Calculations on As1 S1 Sc1 (P4/nmm, No. 129) with r2SCAN with spin-orbit coupling yield an E_g (r2SCAN+SOC) of 0.00 eV.